Mg3SbN (space group Pm-3m), (100) surface by r2SCAN meta-GGA (remark: may be polar) -> surface energy 1.17 J/m²
ZnGaSbTe (space group Pmn21), (010) surface by r2SCAN+rVV10 -> surface energy 0.42 J/m²
NiIrCl6(001) (space group C2) by r2SCAN+rVV10 -> surface energy 0.13 J/m²
Ce2NiGa10(001) (space group I4/mmm) by r2SCAN meta-GGA -> surface energy 1.13 J/m²
CdAlAsTe (space group R3m), (11-20) surface by r2SCAN meta-GGA -> surface energy 0.35 J/m²
cesium aluminate(110) (space group Fd-3m) by r2SCAN+rVV10 -> surface energy 1.25 J/m²
η2-CuAl(20-1) (space group C2/m) by r2SCAN+rVV10 -> surface energy 1.73 J/m²
Zr3ZnO(010) (space group Cmcm) by DFT-LDA -> surface energy 1.87 J/m²
Th2ScGa2(211) (space group P4/mbm) by r2SCAN meta-GGA -> surface energy 1.38 J/m²
KNaSmNbO5 (space group P4/nmm), (001) surface by r2SCAN meta-GGA -> surface energy 0.64 J/m²
G-phase Zr6Co7Al16(211) by r2SCAN meta-GGA -> surface energy 2.13 J/m²
Co4Al(231) (space group I4/m) by r2SCAN meta-GGA -> surface energy 2.34 J/m²
Zr2Zn2Al (space group Cmmm), (150) surface by r2SCAN meta-GGA -> surface energy 1.80 J/m²
Fe9Co7(211) (space group Pm-3m) by r2SCAN meta-GGA -> surface energy 2.94 J/m²
La2MgIrO6 (space group P21/c), (11-2) surface by r2SCAN meta-GGA -> surface energy 1.52 J/m²
K3SbTe3(110) (space group P213) by r2SCAN+rVV10 -> surface energy 0.29 J/m²